Calculated properties

According to PBEsol (partly with r²SCAN force constants) + T-matrix and Boltzmann transport, C-site Au (Au_C) in 4H-silicon carbide [P63mc] (polytype 4H, site C_h, q = +3, N_def = 1E20 cm^-3, carrier scattering excluded, direction-averaged) (remark: the same calculation in r2SCAN missed its lab check on dopants that give free carriers; from a small supercell, whose images affect the defect strongly) has a lattice thermal conductivity at 300 K with defect scattering from the mass difference only of 124 W/(m·K).

At the HSE06 (partly with r²SCAN force constants) + T-matrix and Boltzmann transport level, Na on Mg's site in MgO [Fm-3m] (charge -1, no free-carrier scattering, 1e20 defects/cm³) (remark: the same calculation in r2SCAN missed its lab check on dopants that give free carriers; the defect's scattering is probably a little low) shows a LTC at 300 K with the defect modelled solely by changes in interatomic force constants of 50.8 W/(m·K).

According to PBEsol (partly with r²SCAN force constants) + T-matrix and Boltzmann transport, an interstitial B atom (B_i) in cubic diamond (carbon) (defect charge +1, carrier-phonon scattering not included) (remark: the same calculation in r2SCAN missed its lab check on dopants that give free carriers; rough, as it's largely extrapolated to long waves; from a small supercell, whose images affect the defect strongly) has a lattice part of the thermal conductivity at 300 K with 1 × 10²¹ defects per cm³ of 189 W/(m·K).

According to r²SCAN + T-matrix and Boltzmann transport, Al-site Si (Si_Al) in zinc-blende aluminum arsenide (defect charge +1, carrier-phonon scattering not included) (remark: this method missed its lab check on dopants that give free carriers; the defect's scattering is probably a little low) has a κph (T = 300 K, n_def = 1 × 10¹⁷ cm⁻³) of 100 W/(m·K), a lattice thermal conductivity at 300 K for a defect concentration of 1 × 10¹⁸ cm⁻³ of 100 W/(m·K), a κ_lat(300 K) at a defect concentration of 1×10¹⁹ cm⁻³ of 96.3 W/(m·K), a κ_latt(300 K) at a defect concentration of 1×10²⁰ cm⁻³ of 75.3 W/(m·K) and a lattice part of the thermal conductivity at 300 K with 1 × 10²¹ defects per cm³ of 39.6 W/(m·K).

At the r²SCAN + T-matrix and Boltzmann transport level, Ga-site W (W_Ga) in wurtzite gallium(III) nitride (q = +3, defect density 1×10²⁰ cm⁻³, without phonon-carrier scattering) (remark: this method missed its lab check on dopants that give free carriers; the defect's scattering is probably a little low) shows a lattice thermal conductivity perpendicular to the c axis at 300 K of 90.5 W/(m·K) and a κL ∥ c at 300 K of 84.4 W/(m·K).

According to PBEsol (partly with r²SCAN force constants) + T-matrix and Boltzmann transport, Sb on B's site in BN [F-43m] (charge +2, no free-carrier scattering, 1e20 defects/cm³) (remark: the same calculation in r2SCAN missed its lab check on dopants that give free carriers; the defect's scattering is probably a little low; from a small supercell, whose images affect the defect strongly) has a lattice thermal conductivity κL at 300 K for a boundary mean free path of 20 nm of 57.4 W/(m·K), a lattice thermal conductivity κL at 300 K for a boundary mean free path of 100 nm of 138 W/(m·K) and a lattice thermal conductivity κL at 300 K for a boundary mean free path of 1000 nm of 225 W/(m·K).

At the HSE06 (partly with r²SCAN force constants) + T-matrix and Boltzmann transport level, Ge-site Sn (Sn_Ge) in zinc-blende Ge0.5Si0.5 (modeled as ordered, uncharged defects at 1E20/cm³) (remark: the same calculation in r2SCAN missed its lab check; the real, disordered material conducts heat much less well) shows a lattice thermal conductivity at 300 K with defect scattering from the mass difference only of 85.6 W/(m·K) and a LTC at 300 K with the defect modelled solely by changes in interatomic force constants of 117 W/(m·K).

According to PBEsol (partly with r²SCAN force constants) + T-matrix and Boltzmann transport, Sn-site Sc (Sc_Sn) in rutile stannic oxide (-1 charge state, 1 × 10²⁰ defects per cm³, excluding scattering by free carriers, isotropic average) (remark: the same calculation in r2SCAN missed its lab check on dopants that give free carriers; the defect's scattering is probably a little low) has a LTC at 300 K with the defect modelled solely by changes in interatomic force constants of 35.5 W/(m·K).

At the PBEsol (partly with r²SCAN force constants) + T-matrix and Boltzmann transport level, Ga-site C (C_Ga) in zinc-blende gallium(III) phosphide (1×10²⁰ cm⁻³ defects in the -1 charge state, C displaced from the lattice site on relaxation, without phonon–carrier scattering) (remark: the same calculation in r2SCAN missed its lab check on dopants that give free carriers; the defect's scattering is probably a little low; from a small supercell, whose images affect the defect strongly) shows a LTC at 300 K with the defect modelled solely by changes in interatomic force constants of 36.8 W/(m·K).

According to HSE06 (partly with r²SCAN force constants) + T-matrix and Boltzmann transport, In-site Fe (Fe_In) in bixbyite indium sesquioxide (S6-symmetric In site, charge +2, 3 unpaired electrons, no free-carrier scattering, 1e20 defects/cm³) (remark: the same calculation in r2SCAN missed its lab check on dopants that give free carriers; leaves out scattering by the defect's spin or reorientation; the change in the bonds probably reaches beyond the atoms calculated) has a lattice thermal conductivity at 300 K with defect scattering from the mass difference only of 12.5 W/(m·K).

At the PBEsol (partly with r²SCAN force constants) + T-matrix and Boltzmann transport level, O-site Br (Br_O) in sapphire (aluminium oxide) (q = +1, defect density 1×10²⁰ cm⁻³, without phonon-carrier scattering) (remark: the same calculation in r2SCAN missed its lab check on dopants that give free carriers; the defect's scattering is probably a little low) shows a lattice thermal conductivity perpendicular to the c axis at 300 K of 26.7 W/(m·K) and a κL ∥ c at 300 K of 26.8 W/(m·K).

At the PBEsol (partly with r²SCAN force constants) + T-matrix and Boltzmann transport level, Si on Al's site in wurtzite AlN [P63mc] (charge +1, no free-carrier scattering, averaged over directions) (remark: the same calculation in r2SCAN missed its lab check on dopants that give free carriers; the defect's scattering is probably a little low) shows a κph (T = 300 K, n_def = 1 × 10¹⁷ cm⁻³) of 313 W/(m·K), a lattice thermal conductivity at 300 K for a defect concentration of 1 × 10¹⁸ cm⁻³ of 312 W/(m·K), a κ_lat(300 K) at a defect concentration of 1×10¹⁹ cm⁻³ of 308 W/(m·K), a κ_latt(300 K) at a defect concentration of 1×10²⁰ cm⁻³ of 277 W/(m·K) and a lattice part of the thermal conductivity at 300 K with 1 × 10²¹ defects per cm³ of 173 W/(m·K).

According to PBEsol (partly with r²SCAN force constants) + T-matrix and Boltzmann transport, N-site P (P_N) in beta-silicon nitride (neutral off-center P on the N 6h site, 1×10²⁰ defects/cm³, directionally averaged) (remark: the same calculation in r2SCAN missed its lab check; may not be converged in the phonon mesh; this method makes the pure crystal's conductivity far too high) has a lattice thermal conductivity κL at 300 K for a boundary mean free path of 20 nm of 17.4 W/(m·K), a lattice thermal conductivity κL at 300 K for a boundary mean free path of 100 nm of 33.4 W/(m·K) and a lattice thermal conductivity κL at 300 K for a boundary mean free path of 1000 nm of 57.4 W/(m·K).

According to PBEsol (partly with r²SCAN force constants) + T-matrix and Boltzmann transport, In-site P (P_In) in indium gallium zinc oxide (ZnInGaO4) [R3m] (ordered host, 1×10²⁰ defects per cm³ in charge state +2, excluding free-carrier scattering) (remark: the same calculation in r2SCAN missed its lab check on dopants that give free carriers; the defect's scattering is probably a little low; the real, disordered material conducts heat much less well) has a lattice thermal conductivity perpendicular to the c axis at 300 K of 20.4 W/(m·K) and a κL ∥ c at 300 K of 16.0 W/(m·K).

At the HSE06 (partly with r²SCAN force constants) + T-matrix and Boltzmann transport level, Mg on In's site in zinc-blende InP [F-43m] (charge -1, no free-carrier scattering) (remark: the same calculation in r2SCAN missed its lab check on dopants that give free carriers; the defect's scattering is probably a little low; the change in the bonds probably reaches beyond the atoms calculated) shows a κph (T = 300 K, n_def = 1 × 10¹⁷ cm⁻³) of 71.6 W/(m·K), a lattice thermal conductivity at 300 K for a defect concentration of 1 × 10¹⁸ cm⁻³ of 70.4 W/(m·K), a κ_lat(300 K) at a defect concentration of 1×10¹⁹ cm⁻³ of 61.7 W/(m·K), a κ_latt(300 K) at a defect concentration of 1×10²⁰ cm⁻³ of 34.9 W/(m·K) and a lattice part of the thermal conductivity at 300 K with 1 × 10²¹ defects per cm³ of 13.9 W/(m·K).

At the r²SCAN + T-matrix and Boltzmann transport level, V_O in beta-gallia (fourfold O site, charge +2, no free-carrier scattering, 1e20 defects/cm³, axes b < c < a) (remark: this method missed its lab check on dopants that give free carriers; the defect's scattering is probably a little low; a lower structure may have been missed; this charge state may not be the stable one) shows a κL along a at 300 K of 11.8 W/(m·K), a κph (∥ b, T = 300 K) of 18.3 W/(m·K) and a lattice contribution to the thermal conductivity normal to both the a and b axes at 300 K of 15.4 W/(m·K).

According to PBEsol (partly with r²SCAN force constants) + T-matrix and Boltzmann transport, Er on Si's site in diamond cubic Si [Fd-3m] (charge -1, Er relaxed off the site, no free-carrier scattering, 1e20 defects/cm³) (remark: the same calculation in r2SCAN missed its lab check on dopants that give free carriers; from a small supercell, whose images affect the defect strongly; rough, as it relaxed to another structure than r2SCAN's; that move may be an artifact of one k-point; rough, as its distortion may be an artifact of one k-point) has a lattice thermal conductivity κL at 300 K for a boundary mean free path of 20 nm of 9.31 W/(m·K), a lattice thermal conductivity κL at 300 K for a boundary mean free path of 100 nm of 14.2 W/(m·K) and a lattice thermal conductivity κL at 300 K for a boundary mean free path of 1000 nm of 17.8 W/(m·K).

According to HSE06 (partly with r²SCAN force constants) + T-matrix and Boltzmann transport, As-site Te (Te_As) in zinc-blende gallium(III) arsenide (defect charge +1, carrier-phonon scattering not included) (remark: the same calculation in r2SCAN missed its lab check on dopants that give free carriers; the defect's scattering is probably a little low) has a κph (T = 300 K, n_def = 1 × 10¹⁷ cm⁻³) of 46.2 W/(m·K), a lattice thermal conductivity at 300 K for a defect concentration of 1 × 10¹⁸ cm⁻³ of 46.0 W/(m·K), a κ_lat(300 K) at a defect concentration of 1×10¹⁹ cm⁻³ of 44.3 W/(m·K), a κ_latt(300 K) at a defect concentration of 1×10²⁰ cm⁻³ of 34.5 W/(m·K) and a lattice part of the thermal conductivity at 300 K with 1 × 10²¹ defects per cm³ of 16.9 W/(m·K).

At the r²SCAN + T-matrix and Boltzmann transport level, B on Sb's site in AlSb [F-43m] (charge -2, no free-carrier scattering) (remark: this method missed its lab check on dopants that give free carriers; the defect's scattering is probably a little low) shows a κph (T = 300 K, n_def = 1 × 10¹⁷ cm⁻³) of 62.5 W/(m·K), a lattice thermal conductivity at 300 K for a defect concentration of 1 × 10¹⁸ cm⁻³ of 60.3 W/(m·K), a κ_lat(300 K) at a defect concentration of 1×10¹⁹ cm⁻³ of 48.5 W/(m·K), a κ_latt(300 K) at a defect concentration of 1×10²⁰ cm⁻³ of 25.9 W/(m·K) and a lattice part of the thermal conductivity at 300 K with 1 × 10²¹ defects per cm³ of 9.72 W/(m·K).

According to r²SCAN + T-matrix and Boltzmann transport, B-site Zr (Zr_B) in zinc-blende boron phosphide (off-centre Zr configuration with q = +1, phonon–electron scattering omitted) (remark: this method missed its lab check on dopants that give free carriers) has a κph (T = 300 K, n_def = 1 × 10¹⁷ cm⁻³) of 465 W/(m·K), a lattice thermal conductivity at 300 K for a defect concentration of 1 × 10¹⁸ cm⁻³ of 422 W/(m·K), a κ_lat(300 K) at a defect concentration of 1×10¹⁹ cm⁻³ of 291 W/(m·K) and a κ_latt(300 K) at a defect concentration of 1×10²⁰ cm⁻³ of 121 W/(m·K).

At the HSE06 (partly with r²SCAN force constants) + T-matrix and Boltzmann transport level, B-site Sn (Sn_B) in cubic boron arsenide [F-43m] (q = +1, defect density 1×10²⁰ cm⁻³, without phonon-carrier scattering) (remark: the same calculation in r2SCAN missed its lab check on dopants that give free carriers; from a small supercell, whose images affect the defect strongly) shows a lattice thermal conductivity κL at 300 K for a boundary mean free path of 20 nm of 18.5 W/(m·K), a lattice thermal conductivity κL at 300 K for a boundary mean free path of 100 nm of 46.9 W/(m·K) and a lattice thermal conductivity κL at 300 K for a boundary mean free path of 1000 nm of 86.5 W/(m·K).

At the r²SCAN + T-matrix and Boltzmann transport level, H on P's site in zinc-blende AlP [F-43m] (charge +2, H relaxed off the site, no free-carrier scattering, 1e20 defects/cm³) (remark: this method missed its lab check on dopants that give free carriers; the defect's scattering is probably a little low) shows a lattice thermal conductivity κL at 300 K for a boundary mean free path of 20 nm of 9.59 W/(m·K), a lattice thermal conductivity κL at 300 K for a boundary mean free path of 100 nm of 17.1 W/(m·K) and a lattice thermal conductivity κL at 300 K for a boundary mean free path of 1000 nm of 27.1 W/(m·K).

At the PBEsol (partly with r²SCAN force constants) + T-matrix and Boltzmann transport level, an interstitial Ni atom (Ni_i) in monoclinic hafnium dioxide [P21/c] (+2 charge state, 1 × 10²⁰ defects per cm³, excluding scattering by free carriers, isotropic average) (remark: the same calculation in r2SCAN missed its lab check on dopants that give free carriers; the defect's scattering is probably a little low; the host's anharmonic force constants fit less well than usual) shows a lattice thermal conductivity at 300 K with defect scattering from force-constant changes only (defect mass neglected) of 11.4 W/(m·K).